{"compound": "gaseous Ru(OH)2", "system": "name: dihydroxoruthenium", "method": "ωB97X-D3(BJ)", "Ru partial atomic charge (Hirshfeld) [e]": 0.56, "Hirshfeld charge per hydroxo ligand [e]": -0.28, "Hirshfeld spin density on Ru": 3.48, "Hirshfeld spin population on each OH ligand": 0.26}
{"compound": "dehydrated amorphous SiO2 surface exposing strained silicon atoms and bearing 1.4 free OH groups per square nanometer", "system": "N atom (in C3H8N; bonded to 2 C, and to Si of the surface) of reacted Hf(NEtMe)4 (split into C6H16HfN2 (on O and Si) and 2 × C3H8N (on Si)), coverage 0.69 per nm²", "method": "r2SCAN ΔSCF on r2SCAN+rVV10 geometries", "remark": "its lab check passed, but had no case like this; one small patch, and a learned potential made the glass; the surface is metastable, as it has a lower form; other products may be lower", "N 1s BE (vs. E_vac of the adsorbate-free surface, one-point calibration to experiment) [eV]": 403.77}
{"compound": "Y-doped anatase TiO2 with 1 Y on the Ti sublattice and 1 H at interstitial sites per 16 f.u.", "system": "lowest arrangement found, stress-free, space group Pm, the ideal anatase cell's axes a ≤ b", "method": "DFT (PBEsol)", "remark": "not checked against measurements; includes local shifts around the defects", "average Ti polar off-centering along a [angstrom]": 0.000, "average b-axis polar displacement of titanium atoms [angstrom]": 0.004, "c component of the average Ti polar displacement [angstrom]": 0.003, "ionic polarisation using formal charges [μC/cm²]": 0.7}
{"compound": "wurtzite GaN", "space_group": "P63mc", "system": "N on Ga's site, charge +3, spin 1/2, about Cs symmetry, nucleus: Ga with 4 N at 1.94 to 1.96 Å, 4.73 Å from the atom with the most spin, mean of 2 alike", "method": "DD-PBE0 on HSE06 geometries", "remark": "the sign means little, as η is near 1", "⁶⁹Ga quadrupolar coupling constant C_Q [MHz]": -4.29}
{"compound": "non-crystalline InGaZnO4 formed by cooling at 270 kelvin per picosecond", "system": "O atom (bonded to 2 In and 1 Ga; 3.10 Å from the defect) at an O vacancy (charge 0; the missing O was bonded to 1 In, 1 Ga and 2 Zn; nearest metals Zn at 1.7 Å, Zn at 1.7 Å, Ga at 1.7 Å, In at 2.4 Å and In at 3.4 Å)", "method": "LAK on r2SCAN geometries", "remark": "such values missed their lab check; a learned potential made the glass; includes a lasting rearrangement of the glass", "oxygen-17 quadrupolar coupling C_Q [MHz]": 4.42}
{"compound": "amorphous In-Ga-Zn-O (In:Ga:Zn = 2:1:1)", "system": "Ga atom (bonded to 5 O; 3.19 Å from the defect) at interstitial H (charge -1; as H on metal; nearest metals In at 1.9 Å, In at 2.0 Å, Ga at 3.2 Å, Ga at 3.3 Å and In at 3.3 Å)", "method": "r2SCAN meta-GGA", "remark": "such values missed their lab check; a learned potential made the glass; usually not the lowest form at this charge", "C_Q(⁷¹Ga) [MHz]": 9.1, "EFG asymmetry parameter η": 0.77}
{"compound": "the reaction CH3CH2CH3* → CH3CH2CH2* + H* on Si-terminated TiSi(210) (axes b < c < a)", "method": "harmonic transition-state theory on rev-vdW-DF2", "remark": "this method missed its lab check on barriers", "decadic logarithm of the forward rate coefficient in s⁻¹ at 200 °C": 2.1, "decadic logarithm of the forward rate coefficient in s⁻¹ at 300 °C": 3.8, "decadic logarithm of the forward rate coefficient in s⁻¹ at 400 °C": 5.0, "log10 of the backward rate constant in site⁻¹ s⁻¹ at 300 °C and unit coverages": 7.8, "base-10 logarithm of the reactive sticking coefficient at 300 °C": -8.2}
{"compound": "diamond cubic Si", "space_group": "Fd-3m, no. 227", "system": "Ca_{i} center, in its lowest form at each charge", "method": "HSE06 hybrid DFT", "change in defect formation energy at -1.5% volumetric strain under hydrostatic deformation, charge state +2, Fermi level at the VBM [meV]": 224, "change in defect formation energy at +1.5% volumetric strain under hydrostatic deformation, charge state +2, Fermi level at the VBM [meV]": -216, "change in defect formation energy at -2% biaxial strain in the (001) plane, most favorable orientation, charge state +2, Fermi level at the VBM [meV]": 573, "change in defect formation energy at +2% biaxial strain in the (001) plane, most favorable orientation, charge state +2, Fermi level at the VBM [meV]": -19, "formation energy at -1% strain under [110] uniaxial stress relative to the unstrained crystal, charge state +2, energetically most favourable orientation, Fermi level at the valence band maximum [meV]": 234, "formation energy at +1% strain under [110] uniaxial stress relative to the unstrained crystal, charge state +2, energetically most favourable orientation, Fermi level at the valence band maximum [meV]": -7}
{"compound": "amorphous gallium zinc oxide with an atomic Ga:Zn ratio of 5:1", "system": "12 Zn atoms, defect-free, quenched sample 2", "method": "LAK on r2SCAN geometries", "remark": "such values missed their lab check; a learned potential made the glass", "avg. ⁶⁷Zn QCC magnitude (C_Q, all sites) [MHz]": 23.5, "mean absolute ⁶⁷Zn quadrupolar coupling constant C_Q over the 8 sites coordinated by 4 O atoms [MHz]": 25.7, "mean absolute ⁶⁷Zn quadrupolar coupling constant C_Q over the 4 sites coordinated by 5 O atoms [MHz]": 19.0}
{"compound": "AlN:Sc (33.3 cat%), layered hexagonal structure with the layers fixed flat", "system": "clamped to the wurtzite phase's (0001) plane at 0% biaxial strain, one quasi-random Al32Sc16N48 cell", "method": "r2SCAN+rVV10", "Bader charge of Al (average) [e]": 2.52, "Bader charge of Sc (average) [e]": 1.85, "Bader charge of N (average) [e]": -2.29}
{"compound": "gaseous TeEt2", "system": "name: diethyltellurium", "method": "r2SCAN-D4//ωB97X-D3(BJ)", "remark": "not checked against measurements", "first vertical ionization energy [eV]": 7.52, "adiabatic ionization energy [eV]": 7.49}
{"compound": "H3PO4-induced splitting of the Si–N bond in a water-solvated silicon nitride cluster (Si(NH2)2F-NH2)", "system": "3 further explicit waters, etchant at 1 mol/L, associative path", "method": "ωB97M-V/SMD//B3LYP-D4", "remark": "this method missed its lab check; ωB97M-V's Si-N barriers are far below those from measured etch rates", "gas-phase electronic term ΔE‡_gas of the Gibbs energy of activation at 25 °C [kJ/mol]": -44.3, "ΔΔG‡_solv (continuum model, 25 °C) [kJ/mol]": 102.4, "zero-point energy contribution to the Gibbs free energy of activation at 25 °C [kJ/mol]": -11.6, "thermal enthalpy correction to ΔG‡ (excluding ZPE) at 25 °C [kJ/mol]": 3.9, "entropy correction (-TΔS) to the Gibbs activation energy at 25 °C [kJ/mol]": -9.0}
{"compound": "H-transfer step from adsorbed CH3CHCH2 to the Mo(110) surface, CH3CHCH2* → CH2CHCH2* + H*", "method": "RPBE//rev-vdW-DF2", "remark": "not checked against measurements", "Δ_rE for separately adsorbed species [eV]": -0.48}
{"compound": "Rh self-diffusion along the coincidence interface of Rh(111) with TiN(001)", "system": "matched at 16:11 surface cells, rotated by 4.3°, TiN strained by 2.4% and -0.8%", "method": "RPBE", "remark": "the same calculation in r2SCAN missed its lab check; an idealized interface", "rhodium vacancy formation energy [eV]": 0.99, "energy of formation of a Rh self-interstitial [eV]": 3.30}
{"compound": "freestanding HfO2 membrane with (101) faces and 7 cation layers, derived from the monoclinic P21/c polymorph", "system": "bare", "method": "PBEsol on r2SCAN+rVV10 geometries", "remark": "not checked against measurements", "γ_surf (mean of both faces) [J/m^2]": 1.76, "relative energy ΔE referenced to monoclinic P21/c bulk [meV per cation]": 640.8, "absolute vacuum-level difference between the two surfaces [eV]": 0.00}
{"compound": "the aqueous oxidation of the Ga-As bond of Ga(OH)2(H2O)-AsH2 (a cluster model of GaAs) by HO2⁻", "system": "3 further explicit waters, etchant at 1 mol/L, multistep oxidation", "method": "ωB97M-V/C-PCM//B3LYP-D4", "remark": "this method missed its lab check; leaves out a competing branch in which the oxidant splits; B3LYP-D4 and ωB97M-V disagree, so the saddle may be misplaced; probably too high, as this functional overestimates saddles with a long O-O bond; the metal has fewer neighbors than in many solids, so may react far more easily than its film; the metal may hold too few waters; ωB97M-V's barriers on metals are below measured ones", "Gibbs free energy barrier at 25 °C (largest rise from the reactants or any preceding minimum) [kJ/mol]": 108.6, "log10(k_Eyring/s⁻¹) per bond at 25 °C with 1 mol/L etchant": -6.2}